DFT results

Zn diffusion along the coincidence interface of Cu(111) with N-terminated WC-type TaN(0001), matched at 4:3 surface cells, rotated by 30°, TaN strained by -0.6% and -0.6% / r2SCAN (remark: this method missed its lab check; an idealized interface) / energy difference between substitutional Zn and the most stable state of Zn there 0.00 eV / substitutional zinc–copper vacancy pair energy relative to the most stable zinc state there 0.29 eV
adlayer of iPr-amd on Al/Cu-terminated θ-CuAl2(101), 1.88 nm² cell, iPr-amd: N,N'-diisopropylacetamidinate / optB88-vdW//rev-vdW-DF2 (remark: not checked against measurements; the surface itself rearranges) / integral formation energy per adsorbate at 2.1 nm⁻² coverage, vs. CH4(g), NH3(g) and H2(g) 5.29 eV
CH3CH(CH2)O(a) → CH3CHCH2(a) + O(a) on Ti5Si3(0001)-Si/Ti / harmonic transition-state theory on rev-vdW-DF2 (remark: this method missed its lab check on barriers; the program warned about an electronic state; an adsorbed atom has sunk below the surface; no saddle, as the path falls straight to the products) / log10 of the reverse rate constant in s⁻¹ at 300 °C, per site at unit coverages -10.2
monolayer BN on a polar monolayer of α-In2Se3-type Al2Se3, √7×√7 on √3×√3 cells, rotated by 11°, the polar layer strained to fit, the polar layer's dipole towards BN, which lies on its fourfold side / rev-vdW-DF2 (remark: not checked against measurements; sensitive to the choice of valence shells) / energy per unit area required to separate the layers 15.01 meV/Å² / distance from the top atomic plane of the lower layer to the bottom atomic plane of the upper layer 3.480 angstrom
first intermediate in the aqueous cleavage of the Ge-Ge bond of Ge(OH)F2-GeH3 (a cluster model of germanium) by water, 3 further explicit waters, in pure water, associative path; at this point: adduct / B3LYP-D4/C-PCM / Ge(central)–Ge(leaving) bond length 2.434 angstrom
adlayer of Al(CH3) on the Al termination of Ni2Al3(10-11), 1.21 nm² cell / rev-vdW-DF2 (remark: not checked against measurements; at best metastable in rev-vdW-DF2; a forced packing, past saturation) / E_form per adsorbate (mean, 11.6 nm⁻², reference states Al(s), CH4(g), H2(g)) 0.70 eV
chlorine-terminated silicon (111) with one chlorine atom on each outermost silicon atom, surface Cl atom (bonded to Ru of the adsorbate; 2.3 Å above the adsorbate-free surface's top heavy atom) beside reacted RuO4 (split into ClO2Ru (with Cl from the slab, on Si) and 2 × O (on Si)), coverage 0.87 per nm² / r²SCAN on r²SCAN+rVV10 geometries (remark: other products may be lower) / Cl Bader charge (ground state) -0.38 e
Nb3/Ir(111), lowest form found, unreacted with the surface / r²SCAN+rVV10 (remark: this method missed its lab check) / cluster binding energy per atom vs. separated adatoms on the surface (positive = bound) -0.36 eV / binding energy of one atom to the rest of the adsorbed cluster, relative to an isolated adatom (positive if bound) -0.53 eV / formation energy per atom with respect to bulk metal 0.03 eV / binding energy per atom relative to free atoms (positive = bound) 6.73 eV
amorphous oxide of In and Zn in the atomic ratio 5:1, O atom (neighbours In at 2.17 Å (which has 6 O), In at 2.17 Å (6 O), In at 2.24 Å (6 O), In at 2.30 Å (5 O); 2.86 Å from the defect) at an O vacancy with one H 2.1 Å away (charge -1; as H on metal; the missing O was bonded to 3 In; the metals nearest to the vacant site are In at 1.7 Å, In at 1.8 Å, In at 2.2 Å, In at 3.6 Å and In at 3.9 Å) / r2SCAN (remark: not checked against measurements; a learned potential made the glass; the structure isn't a minimum in HSE06; metals trap two of the electrons, and in HSE06 such forms are almost never as stable as charge +1; without the cell's charged background, about 0.2 eV higher per unit of positive charge; with the core hole its sign may differ) / O 1s binding energy shift without final-state effects, relative to the O average in the defect-free film -0.10 eV / initial-state contribution to the O 1s binding energy shift, referenced to the same atom with no defect present 0.43 eV
H_i in a-In-Ga-Zn-O (In:Ga:Zn = 1:2:1), 171-atom sample no. 5 / r²SCAN + transition-state theory (remark: a learned potential made the glass; the activation energy is too high, to judge by measurements) / log D (base 10, D in cm²/s) for the +1 charge state at 100 °C -15.2 / log D (base 10, D in cm²/s) for the +1 charge state at 200 °C -12.3 / log D (base 10, D in cm²/s) for the +1 charge state at 300 °C -10.4 / log D (base 10, D in cm²/s) for the +1 charge state at 400 °C -9.2
substitutional Ga on the Si site near the interface of Si3N4 on the polar faces of Al0.25Ga0.75N, 1.9 Å into the amorphous Si3N4 from interface 1, the metal face, (0001), of Al0.25Ga0.75N against Si3N4, at a site bonded to 4 N / HSE06 (remark: one site in one model; a metastable level; the defect moves or rebonds away from this site; this method missed its lab check; includes rebonding) / optical (vertical) defect level for charge 0 → -1, referenced to the valence band edge of Al0.25Ga0.75N 2.40 eV / relaxation energy after the vertical transition from charge 0 to -1 1.32 eV / configuration coordinate displacement ΔQ for the 0/-1 transition 9.5 amu^½ Å
Rh(100) surface carrying 13.9 adsorbed nitrogen atoms per nm², with no termination before adsorption, 1.15 nm² cell / rev-vdW-DF2//r²SCAN+rVV10 (remark: a rebuilt layer, which a real surface needn't reach; r2SCAN+rVV10 missed its lab check on level shifts; r2SCAN+rVV10's magnetism here may be an artefact) / electron work function 5.62 eV / work-function difference, modified minus unmodified surface 0.24 eV
Fe on Pt's site in free-standing monolayer 1T-PtS2 / rev-vdW-DF2 (remark: not checked against measurements) / formation energy when neutral (from bcc Fe and fcc Pt) 0.55 eV
Cl substituting for Si at the coincidence interface of B20 CoSi(001) with Ru(0001), one solute atom per 0.96 nm², matched at 5:15 surface cells, rotated by 11.6°, Ru strained by 2.5% and -1.4% / r2SCAN (remark: this method missed its lab check; an idealized interface, with no sites tried inside the Ru; r2SCAN probably overstates its magnetism; may not be fully relaxed; the host has moments that may be an artifact; the interface was relaxed in a higher electronic state; the conductor would break within itself first) / ΔW_sep per solute atom (Rice-Wang), solute on the CoSi fracture surface, negative for embrittlement -3.62 eV / W_sep(segregated) − W_sep(clean) per unit area, solute on the CoSi fracture surface -0.60 J m⁻²
the gas-phase dissociative electron attachment e⁻ + V(NCO)4 → V(NCO)3 + NCO⁻ / r²SCAN-D4//ωB97X-D3(BJ) (remark: not checked against measurements; a structure keeps a stray imaginary mode) / minimum energy thermochemically required for the reaction at 0 K 0.29 eV
H:Si0.5Ge0.5(100)-(2×1) with both atoms of every dimer singly H-terminated, S atom (bonded to Si and Ge of the surface) of adsorbed atomic S, coverage 0.82 per nm² / r²SCAN+rVV10 (remark: one random arrangement of the alloy; a bond of the surface opens) / S–Si bond length to the surface 2.15 angstrom / S–Ge bond length to the surface 2.26 angstrom / vertical offset Δz from the highest non-H atom of the pre-adsorption surface 1.4 angstrom